DFT results

vacancy-ordered double perovskite cesium zirconium bromide (#225) | r²SCAN+rVV10 | net spin moment 0.00 μB per atom
Ba1 Cu2 O3 (#141) | r²SCAN+rVV10 | net spin moment 0.00 μB per atom
ZrMnAs (Pnma) | r²SCAN | net spin moment 0.00 μB per atom
ScPaF8 (P-42c) | r²SCAN | net spin moment 0.00 μB per atom
Ba11 Co4 O20 (#89) | r²SCAN+U (remark: the magnetic order is undecided) | net spin moment 0.06 μB per atom
B4 H1 Ni1 V4 (#44) | r²SCAN | net spin moment 0.00 μB per atom
Au2 N1 O5 (#12) | r²SCAN+rVV10 | net spin moment 0.00 μB per atom
Bi2 Hg1 Na4 (#166) | GGA-PBE | net spin moment 0.00 μB per atom
As1 F5 Mn4 (#5) | r²SCAN+U | net spin moment 0.00 μB per atom
chromium antimonate (#109) | r²SCAN+U+rVV10 | net spin moment 0.00 μB per atom
Cu2 Se4 Si1 Sr1 (#40) | GGA-PBE | net spin moment 0.00 μB per atom
Cr2MoTe6 (P3m1) | r²SCAN | net spin moment 0.00 μB per atom
As2 Cd1 In1 K1 (#119) | HSEsol | net spin moment 0.00 μB per atom
Cu3Au-type MnPd₃ | r²SCAN (remark: the magnetic order is undecided) | net spin moment 0.00 μB per atom
Cd1 Si1 Te3 (#12) | r²SCAN+rVV10 | net spin moment 0.00 μB per atom
Au1 Nb1 O4 Tl2 (#38) | r²SCAN+rVV10 | net spin moment 0.00 μB per atom
Ag1 Ba1 P1 (#194) | GGA-PBE | net spin moment 0.00 μB per atom
In3GaS4 (P21/m) | r²SCAN | net spin moment 0.00 μB per atom
B4 Ca1 Ir4 Y1 (#22) | r²SCAN | net spin moment 0.00 μB per atom
K1 Na1 O5 Ti2 (#67) | r²SCAN | net spin moment 0.00 μB per atom
thallium monoselenide (#166) | r²SCAN | net spin moment 0.00 μB per atom
Ni3 Ta1 (#221) | r²SCAN | net spin moment 0.20 μB per atom
Be1 Li1 Pd1 (#99) | r²SCAN | net spin moment 0.00 μB per atom
FeGe2Se5 (C2221) | r²SCAN | net spin moment 0.00 μB per atom
Ca4 Eu1 O5 (#129) | r²SCAN (remark: the magnetic order is undecided) | net spin moment 0.70 μB per atom
Cl3 In1 Ni1 (#194) | r²SCAN+U+rVV10 | net spin moment 0.00 μB per atom
NaCrF3 (P-1) | GGA-PBE | net spin moment 0.80 μB per atom
CsBiO2 (C2/c) | HSE06 | net spin moment 0.00 μB per atom
Cd3 Hg1 (#166) | r²SCAN | net spin moment 0.00 μB per atom
La5 Sb1 Se4 (#139) | r²SCAN+rVV10 | net spin moment 0.00 μB per atom
Hf1 O1 Se1 (#198) | GGA-PBE | net spin moment 0.00 μB per atom
Be2 Ca1 F7 Na1 (#2) | r²SCAN0 | net spin moment 0.00 μB per atom